Calculated properties

- OH-terminated m-ZrO2(-111) (4.5 bridging OH nm⁻²), I atom (bonded to Hf; one of 2 alike) of intact adsorbed HfI4, surface coverage 0.75 nm⁻²: PBEsol ΔSCF on r²SCAN+rVV10 geometries (remark: not checked against measurements; a bond of the surface opens) ΔBE(I 3d5/2) vs. I bonded to Hf in HfI4(g) -2.87 eV